DFT results

tetragonal LaAu3Al4 (P4/mmm) by DFT-r2SCAN => mean Bader basin volume (La) 22.2 Å³, mean Bader basin volume (Au) 34.3 Å³, mean Bader basin volume (Al) 8.5 Å³
orthorhombic Ca2CuAu (Amm2) by DFT-r2SCAN => states at Fermi level with spin-orbit coupling 0.55 per eV per atom